Calculated properties

clean (001) face of TiSi2 in the C54 structure, C atom (bonded to N and 3 C; C-N 1.44 Å, C-C 1.54 Å) of intact adsorbed W(NtBu)2(NMe2)2, coverage 0.64 per nm² by RPBE ΔSCF on r2SCAN+rVV10 geometries (remark: not checked against measurements; the thin slab distorts; the surface is metastable, as it has a lower form; partly dissociated, with a bond stretched by over 18%; a bond of the surface opens) → core-level C 1s binding-energy shift (relative to C bonded to N and 3 C in gaseous W(NtBu)2(NMe2)2, after adding the adsorbate-free surface's work function) -1.04 eV
bare W(110) surface, C atom (in CH3; bonded to 3 H, and to 3 W of the surface; one of 3 alike) of the adsorbed product of the step AlMe* → Al* + Me* (earlier: AlMe3 monomer dissociates at its bond to Me, then the fragment gives Me to the face), coverage 0.88 per nm² by r2SCAN ΔSCF on r2SCAN+rVV10 geometries (remark: not checked against measurements; the product may have lower forms) → core-level C 1s binding-energy shift (relative to C bonded to 3 H and Al in gaseous AlMe3, after adding the adsorbate-free surface's work function) -0.10 eV, initial-state part of the C 1s shift (relative to C bonded to 3 H and Al in gaseous AlMe3, after adding the adsorbate-free surface's work function) 3.16 eV, final-state (screening) part of the C 1s shift (relative to C bonded to 3 H and Al in gaseous AlMe3, after adding the adsorbate-free surface's work function) -3.26 eV
hydroxylated monoclinic HfO2(-111), with 2.3 terminal OH, 2.3 bridging OH and 2.3 H2O per nm², C atom (in C8H25N4Sn; bonded to 3 H and N; C-N 1.45 Å; one of 6 alike) of reacted Sn(NMe2)4 (turned into C8H25N4Sn (with H from the slab, on Hf and O)), coverage 0.76 per nm² by PBEsol ΔSCF on r2SCAN+rVV10 geometries (remark: not checked against measurements; other products may be lower) → core-level C 1s binding-energy shift (relative to C bonded to 3 H and N in gaseous Sn(NMe2)4) -0.79 eV
hydroxylated α-Al2O3(0001) surface with 15.3 bridging OH groups per nm², C atom (in C3H8AlO2; bonded to H, O and 2 C) of the adsorbed product of the step O-AlMe(OiPr)* + H2O → O-Al(OH)(OiPr)* + CH4 (earlier: AlMe2(OiPr) monomer binds at O-H and loses Me as CH4), coverage 0.73 per nm² by r2SCAN ΔSCF on r2SCAN+rVV10 geometries (remark: not checked against measurements; the product may have lower forms) → core-level C 1s binding-energy shift (relative to C bonded to H, O and 2 C in gaseous AlMe2(OiPr)) -1.59 eV, initial-state part of the C 1s shift (relative to C bonded to H, O and 2 C in gaseous AlMe2(OiPr)) -0.82 eV
clean TiN(100), C atom (in CH3; bonded to 3 H, and to Ti of the surface) of the adsorbed product of the step AlMe2(OiPr) → AlMe(OiPr)* + Me*, coverage 0.86 per nm² by RPBE ΔSCF on r2SCAN+rVV10 geometries (remark: not checked against measurements; the program warned about the relaxation's electronic state; the product may have lower forms; the hole is probably overscreened in this small cell) → core-level C 1s binding-energy shift (relative to C bonded to 3 H and Al in gaseous AlMe2(OiPr), after adding the adsorbate-free surface's work function) -3.74 eV
α-cristobalite SiO2(101) with 4.9 single silanols per nm², C atom (in C2H3Cl2HfO2; bonded to 2 O and C) of the adsorbed product of the step O-HfCl3* + AcOH → O-HfCl2(OAc)* + HCl (earlier: HfCl4 binds at O-H and loses Cl as HCl), coverage 0.61 per nm² by r2SCAN ΔSCF on r2SCAN+rVV10 geometries (remark: not checked against measurements; the product may have lower forms; less sure, as electrons probably drifted into a level that the hole pulls down) → core-level C 1s binding-energy shift (relative to C bonded to 2 O and C in gaseous AcOH) -0.27 eV, final-state (screening) part of the C 1s shift (relative to C bonded to 2 O and C in gaseous AcOH) -1.36 eV
hydroxylated β-Ga2O3(010) surface with 5.8 terminal and 5.8 bridging OH groups per nm², C atom (in C2H6GaO3; bonded to 3 H and Ga) of the adsorbed product of the step O-GaMe2* + O3 → O-GaMe(OOOMe)* (earlier: GaMe3 binds at O-H and loses Me as CH4), coverage 0.73 per nm² by PBEsol ΔSCF on r2SCAN+rVV10 geometries (remark: not checked against measurements; the product may have lower forms) → core-level C 1s binding-energy shift (relative to C bonded to 3 H and Ga in gaseous GaMe3) -0.17 eV
bare Pd(111), C atom (in C2H5; bonded to 2 H and C, and to Pd of the surface; one of 2 alike) of reacted AlEt3 (split into C2H5Al (on Pd) and 2 × C2H5 (on Pd)), coverage 0.95 per nm² by RPBE ΔSCF on r2SCAN+rVV10 geometries (remark: not checked against measurements; other products may be lower) → core-level C 1s binding-energy shift (relative to C bonded to 2 H, C and Al in gaseous AlEt3, after adding the adsorbate-free surface's work function) -1.02 eV
bare Cu(111) surface, C atom (bonded to 3 H and C; one of 3 alike) of intact adsorbed tBuCOOH, coverage 1.14 per nm² by RPBE ΔSCF on r2SCAN+rVV10 geometries (remark: not checked against measurements; the hole is probably overscreened in this small cell) → core-level C 1s binding-energy shift (relative to C bonded to 3 H and C in gaseous tBuCOOH, a mean over 3 such atoms, after adding the adsorbate-free surface's work function) -0.78 eV
Si(100)-(2×1), with one OH and one H on each dimer, and every OH on the same side of the row, C atom (in a molecule with no bond to the surface; bonded to H, C and N; C-C 1.37 Å, C-N 1.37 Å) of intact adsorbed imidazole, coverage 0.85 per nm² by PBEsol ΔSCF on r2SCAN+rVV10 geometries (remark: not checked against measurements; the surface is metastable, as it has a lower form) → core-level C 1s binding-energy shift (relative to C bonded to H, C and N in gaseous imidazole, 1.37 and 1.37 Å from its heavy neighbours) -0.32 eV
bare non-crystalline InGaZnO4, C atom (in C6H18N3Si; bonded to 3 H and N; C-N 1.45 Å; one of 5 alike) of reacted SiH(NMe2)3 (split into C6H18N3Si (on O and Zn) and H (on Ga)), coverage 0.86 per nm² by r2SCAN ΔSCF on r2SCAN+rVV10 geometries (remark: not checked against measurements; one small patch, and a learned potential made the glass; other products may be lower) → core-level C 1s binding-energy shift (relative to C bonded to 3 H and N in gaseous SiH(NMe2)3) 0.66 eV
bare Mo(110) surface, C atom (bonded to H and 2 C, and to Mo of the surface; C-C 1.45 Å, C-surface Mo 2.20 Å; one of 3 alike) of intact adsorbed aniline, coverage 0.89 per nm² by RPBE ΔSCF on r2SCAN+rVV10 geometries (remark: not checked against measurements) → core-level C 1s binding-energy shift (relative to C bonded to H and 2 C in gaseous aniline, a mean over 3 such atoms, after adding the adsorbate-free surface's work function) -0.98 eV
clean AlN(10-10), C atom (bonded to H and 2 C; 3.0 Å above the adsorbate-free surface's top heavy atom) of adsorbed Pt(MeCp)Me3 (with a ligand detached from its metal), coverage 1.08 per nm² by PBEsol ΔSCF on r2SCAN+rVV10 geometries (remark: not checked against measurements; partly dissociated, with a bond stretched by over 18%) → core-level C 1s binding-energy shift (relative to C bonded to H, 2 C and Pt in gaseous Pt(MeCp)Me3, 1.41, 1.43 and 2.33 Å from its heavy neighbours) -1.12 eV
bare Rh(111) surface, C atom (bonded to H and 2 C, and to Rh of the surface; one of 4 alike) of intact adsorbed benzotriazole, coverage 1.01 per nm² by PBEsol ΔSCF on r2SCAN+rVV10 geometries (remark: not checked against measurements) → core-level C 1s binding-energy shift (relative to C bonded to H and 2 C in gaseous benzotriazole, a mean over 4 such atoms, after adding the adsorbate-free surface's work function) -0.94 eV
distorted, bare (100) slab of cubic TaN, C atom (in C12H30N4W; bonded to N and 3 C; one of 2 alike) of reacted W(NtBu)2(NMe2)2 (split into C10H24N3W (on N and Ta) and C2H6N (on Ta)), coverage 0.65 per nm² by r2SCAN ΔSCF on r2SCAN+rVV10 geometries (remark: not checked against measurements; the thin slab distorts; the surface is metastable, as it has a lower form; the slab is probably too thin, so it may be 0.4 eV off; other products may be lower; the hole is probably overscreened in this small cell) → core-level C 1s binding-energy shift (relative to C bonded to N and 3 C in gaseous W(NtBu)2(NMe2)2, after adding the adsorbate-free surface's work function) -1.02 eV, final-state (screening) part of the C 1s shift (relative to C bonded to N and 3 C in gaseous W(NtBu)2(NMe2)2, after adding the adsorbate-free surface's work function) -1.69 eV
hydroxyl-terminated hexagonal La2O3(0001) with a surface OH density of 10.0 nm⁻², C atom (in C2H6Al; bonded to 3 H and Al; one of 2 alike) of the adsorbed product of the step O-H* + AlMe3 → O-AlMe2* + CH4, coverage 0.83 per nm² by PBEsol ΔSCF on r2SCAN+rVV10 geometries (remark: not checked against measurements; one of several forms of this termination; the surface is metastable, as it has a lower form; the product may have lower forms; a little less sure, as it converged slowly) → core-level C 1s binding-energy shift (relative to C bonded to 3 H and Al in gaseous AlMe3) -2.23 eV
HfZrO4 (Pc), C on O's site next to W on Hf's site, polar orthorhombic phase, Hf and Zr in alternate (001) planes, charge 0, on the O site with 2 Hf at 2.04 to 2.13 Å and 1 Zr at 2.17 Å, atom: C with 1 W at 1.78 Å, 1 Hf at 2.28 Å and 1 Zr at 2.31 Å, part of the defect by HSE06 ΔSCF on r2SCAN geometries (remark: such values missed their lab check) → core-level C 1s binding-energy shift (relative to C on O's site at charge -2) 2.02 eV
SiO2/4H-SiC(11-20) system with nitrogen incorporation, C atom (bonded to 4 Si at 1.86 to 1.89 Å; 2.2 Å from the defect's centre; 6.8 Å into the 4H-SiC from the interface) at interstitial H (charge -1; 6.8 Å into the 4H-SiC from the interface) in a stack by HSE06 ΔSCF (remark: atoms' shifts narrowly missed their lab check; one small model of the interface) → core-level C 1s binding-energy shift (relative to the mean line inside the 4H-SiC without the defect) -0.72 eV
clean Cu2O(111), C atom (bonded to 3 H and C) of intact adsorbed acetic acid, coverage 0.81 per nm² by PBEsol ΔSCF on r2SCAN+rVV10 geometries (remark: not checked against measurements; another termination may be more stable; the surface is metastable, as it has a lower form; includes a rearrangement of the slab; less sure, as electrons probably drifted into a level that the hole pulls down) → core-level C 1s binding-energy shift (relative to C bonded to 3 H and C in gaseous AcOH) -0.48 eV
bare, unpassivated NiSi(010) (space group No. 62, Pnma setting, b shortest), C atom (bonded to 3 H and B, and to Si of the surface) of intact adsorbed BMe3, coverage 0.89 per nm² by r2SCAN ΔSCF on r2SCAN+rVV10 geometries (remark: not checked against measurements; the thin slab distorts; the surface is metastable, as it has a lower form) → core-level C 1s binding-energy shift (relative to C bonded to 3 H and B in gaseous BMe3, after adding the adsorbate-free surface's work function) -0.78 eV, initial-state part of the C 1s shift (relative to C bonded to 3 H and B in gaseous BMe3, after adding the adsorbate-free surface's work function) 2.20 eV, final-state (screening) part of the C 1s shift (relative to C bonded to 3 H and B in gaseous BMe3, after adding the adsorbate-free surface's work function) -2.98 eV
Ir(111)-(2×2) with 0.25 ML of O in fcc sites, C atom (in C7H9; bonded to 3 C) of the adsorbed product of the step Ru(EtCp)2 → Ru(EtCp)* + EtCp*, coverage 0.98 per nm² by RPBE ΔSCF on r2SCAN+rVV10 geometries (remark: not checked against measurements; the product may have lower forms) → core-level C 1s binding-energy shift (relative to C bonded to 3 C and Ru in gaseous Ru(EtCp)2, after adding the adsorbate-free surface's work function) -0.91 eV
gaseous carbonyl sulfide (COS), C atom (bonded to O and S), isolated molecule by CCSD(T) with a fixed core hole on r2SCAN+rVV10 geometries → core-level C 1s binding-energy shift (relative to C bonded to 4 H in gaseous CH4) 4.61 eV
hydroxylated m-ZrO2(-111) at a bridging OH coverage of 4.5 nm⁻², C atom (bonded to 3 H and C) of intact adsorbed BuPO3H2, coverage 0.75 per nm² by r2SCAN ΔSCF on r2SCAN+rVV10 geometries (remark: not checked against measurements; at best metastable, as a reacted form is lower) → core-level C 1s binding-energy shift (relative to C bonded to 3 H and C in gaseous BuPO3H2) -0.51 eV, initial-state part of the C 1s shift (relative to C bonded to 3 H and C in gaseous BuPO3H2) 0.12 eV, final-state (screening) part of the C 1s shift (relative to C bonded to 3 H and C in gaseous BuPO3H2) -0.63 eV
bare Co(0001) surface, C atom (in CO; bonded to O, and to Co of the surface) of the adsorbed product of the step CCTBA → CO* + C11H10Co2O5* (CCTBA dissociates at its Co-C bond), coverage 1.19 per nm² by r2SCAN ΔSCF on r2SCAN+rVV10 geometries (remark: not checked against measurements; the product may have lower forms) → core-level C 1s binding-energy shift (relative to C bonded to O and Co in gaseous CCTBA, a mean over 6 such atoms, after adding the adsorbate-free surface's work function) -2.53 eV, initial-state part of the C 1s shift (relative to C bonded to O and Co in gaseous CCTBA, a mean over 6 such atoms, after adding the adsorbate-free surface's work function) 0.12 eV, final-state (screening) part of the C 1s shift (relative to C bonded to O and Co in gaseous CCTBA, a mean over 6 such atoms, after adding the adsorbate-free surface's work function) -2.65 eV
hydroxylated (001) surface of anatase TiO2 with 4.7 terminal OH groups per nm², C atom (in C2H8NOTi; bonded to 3 H and N; one of 2 alike) of the adsorbed product of the step (O)2Ti(NMe2)2* + H2O → (O)2Ti(NMe2)(OH)* + HNMe2 (earlier: Ti(NMe2)4 binds at O-H and loses NMe2 as HNMe2, then the grafted group loses NMe2 as HNMe2 to another O-H), coverage 0.78 per nm² by PBEsol ΔSCF on r2SCAN+rVV10 geometries (remark: not checked against measurements; the real surface's full reconstruction is left out; one NMe2 had taken a further hydrogen beforehand, which the equation doesn't show; the product may have lower forms) → core-level C 1s binding-energy shift (relative to C bonded to 3 H and N in gaseous Ti(NMe2)4, a mean over 8 such atoms) 1.23 eV
gaseous ethylene (C2H4), C atom (bonded to 2 H and C; one of 2 alike), isolated molecule by all-electron r2SCAN ΔSCF on r2SCAN+rVV10 geometries → core-level C 1s binding-energy shift (relative to C bonded to 4 H in gaseous CH4) 0.00 eV
bare Ti(0001), C atom (in C5H14NSi; bonded to 3 H and N) of reacted SiMe3(NMe2) (split into C5H14NSi (on Ti) and H (on Ti)), coverage 0.84 per nm² by r2SCAN ΔSCF on r2SCAN+rVV10 geometries (remark: not checked against measurements; other products may be lower) → core-level C 1s binding-energy shift (relative to C bonded to 3 H and N in gaseous SiMe3(NMe2), after adding the adsorbate-free surface's work function) -0.71 eV, initial-state part of the C 1s shift (relative to C bonded to 3 H and N in gaseous SiMe3(NMe2), after adding the adsorbate-free surface's work function) 1.81 eV, final-state (screening) part of the C 1s shift (relative to C bonded to 3 H and N in gaseous SiMe3(NMe2), after adding the adsorbate-free surface's work function) -2.52 eV
4H-carborundum, Be_Si-O_i complex, 4H polytype, charge 0, on the Si site with 4 C at 1.89 to 1.90 Å, atom: C with 1 O at 1.58 Å and 3 Si at 1.86 to 2.00 Å, 1.6 Å from the defect by PBEsol ΔSCF on r2SCAN geometries (remark: such values missed their lab check) → core-level C 1s binding-energy shift (relative to the same site in the perfect crystal) 1.80 eV, core-level C 1s binding-energy shift (relative to the mean over C's sites in the perfect crystal) 1.82 eV
bare InP(110), C atom (bonded to 3 H and C; one of 2 alike) of intact adsorbed acetylacetone (enol), coverage 0.68 per nm² by HSE06 ΔSCF on r2SCAN+rVV10 geometries (remark: not checked against measurements) → core-level C 1s binding-energy shift (relative to C bonded to 3 H and C in gaseous Hacac, a mean over 2 such atoms) -0.60 eV
hydroxylated (0001) slab of wurtzite ZnO (bridging OH: 5.6 nm⁻²), C atom (bonded to H and 2 O, and to O of the surface) of intact adsorbed HCOOH, coverage 0.92 per nm² by HSE06 ΔSCF on r2SCAN+rVV10 geometries (remark: not checked against measurements; the slab has an unscreened polarization field; at best metastable, as a reacted form is lower; a bond of the surface opens) → core-level C 1s binding-energy shift (relative to C bonded to H and 2 O in gaseous HCOOH) -3.40 eV
bare Si0.5Ge0.5(100) slab with surface dimers buckled in a p(2 × 2) pattern, C atom (in CH3AlCl; bonded to 3 H and Al) of reacted AlMe2Cl (split into CH3AlCl (on Ge and Si) and CH3 (on Si)), coverage 0.82 per nm² by r2SCAN ΔSCF on r2SCAN+rVV10 geometries (remark: not checked against measurements; one random arrangement of the alloy; other products may be lower) → core-level C 1s binding-energy shift (relative to C bonded to 3 H and Al in gaseous AlMe2Cl) -1.03 eV, initial-state part of the C 1s shift (relative to C bonded to 3 H and Al in gaseous AlMe2Cl) 0.96 eV, final-state (screening) part of the C 1s shift (relative to C bonded to 3 H and Al in gaseous AlMe2Cl) -1.99 eV
bare (0001) face of beta-Si3N4, C atom (in C8H12Pt; bonded to 2 H and C, and to Si of the surface) of reacted Pt(MeCp)Me3 (split into C9H15Pt (on N and Si) and H (on N)), coverage 0.67 per nm² by HSE06 ΔSCF on r2SCAN+rVV10 geometries (remark: not checked against measurements; the surface is metastable, as it has a lower form; other products may be lower) → core-level C 1s binding-energy shift (relative to C bonded to 3 H and C in gaseous Pt(MeCp)Me3) -0.50 eV